compound & space group & system & functional & remark & result \\
\hline
freestanding ZrO$_2$ membrane with ($\bar{1}$11) faces and 6 cation layers, derived from the monoclinic P21/c polymorph & - & 2 H$_2$O on each face, 2 La_Zr + 1 V_O per 44 Å² cell, dopants in the surface cation layer & PBEsol on r2SCAN+rVV10 geometries & not checked against measurements; includes a lasting rearrangement of the host & solution energy (taking up hexagonal La2O3 and giving off monoclinic ZrO2) -0.255 eV per La \\
the reaction CHCHCH* → C2H2* + CH* on Ir(100) & - & - & r2SCAN+rVV10//rev-vdW-DF2 & the same calculation in rev-vdW-DF2 missed its lab check & activation barrier from the adsorbed reactant 0.93 eV \\
a-Si:H supercell of composition H$_{12}$Si$_{108}$ (hydrogen atomic fraction 10%) & - & reaction Si-Si + HBr → Si-Br + H-Si of one molecule with one Si-Si bond, lowest among the bonds of this kind examined & r2SCAN on r2SCAN+rVV10 geometries & the same calculation in r2SCAN+rVV10 missed its lab check on reaction energies; a learned potential made the glass; some cells of the glass have a lower form & reaction energy (from the free gas and the empty glass, negative if favourable) -1.28 eV \\
reaction Ti(N(CH3)2)2Cl2* → Ti(N(CH3)2)2Cl* + Cl* on Al-terminated Al3Ti(110) precovered with 8.6 C per nm² & - & slab area 1.4 × 10⁻¹⁴ cm² per cell & harmonic transition-state theory on optB88-vdW//rev-vdW-DF2 & the same calculation in rev-vdW-DF2 missed its lab check on clean surfaces' barriers; the surface itself rearranges; the layer rearranges into a higher form than its reference, and a lower one may exist; an adsorbed state may be short-lived; the layer rearranges into a lower form than its reference; the layer has a lower arrangement that the search missed; the barrier may be too high, as the path starts above the reactants' lowest state; counts from the reactant's rearranged layer; may include a further rebuilding of the surface; the barrier may be too low, as DFT didn't follow the whole path & log10 of the backward rate constant in s⁻¹ (300 °C, per site at unit coverages) 2.0 \\
Mo(100) + 15.2 Br/nm² (adsorbed on the bare surface) & - & periodic surface cell, 0.79 nm² in area & r2SCAN+rVV10 & a rebuilt layer, which a real surface needn't reach; r2SCAN+rVV10's magnetism here may be an artefact & mean Bader charge before the modification (lifted surface Mo bonded to 4 Br of the added atoms) -0.10 e; mean Bader charge after the modification (lifted surface Mo bonded to 4 Br of the added atoms) 1.12 e \\
amorphous Ga-Zn-O with Ga:Zn = 5:1 & - & O atom (bonded to 3 Ga; 3.14 Å from the defect) at an O vacancy with two H 2.7 and 4.2 Å away (charge +2; as one H on metal and a hydroxyl; the missing O was bonded to 3 Ga; the metals nearest to the vacant site are Ga at 2.0 Å, Ga at 2.1 Å, Ga at 2.4 Å, Ga at 2.8 Å and Ga at 3.4 Å) & LAK on r2SCAN geometries & such values missed their lab check; a learned potential made the glass & quadrupole coupling C_Q of ¹⁷O 3.96 MHz \\
calcium difluoride & Fm$\bar{3}$m & substitutional O on the F site neighboring a native F interstitial (O$_{\mathrm{F}}$–F$_{\mathrm{i}}$), charge state 0 & r2SCAN meta-GGA & the ground state's spin is unsure & Bader charge of F (one atom 0.7 Å from the defect's centre) -0.32 e; Bader charge of Ca (mean over 3 atoms 2.3 Å from the defect's centre) 1.68 e; Bader charge of F (mean over 3 atoms 2.5 Å from the defect's centre) -0.84 e; Bader charge of F (one atom 3.1 Å from the defect's centre) -0.84 e; Bader charge of F (mean over 2 atoms 3.2 Å from the defect's centre) -0.84 e; Bader charge of F (mean over 3 atoms 3.3 Å from the defect's centre) -0.85 e \\
OH overlayer on Al-terminated D023-ZrAl$_3$(110) & - & slab area 1.47 × 10⁻¹⁴ cm² per cell & optB88-vdW//rev-vdW-DF2 & not checked against measurements; lies above a mixture of thinner and denser layers in rev-vdW-DF2 & mean formation energy per adsorbate (4.1 per nm², against H2O(g) and H2(g)) -1.60 eV \\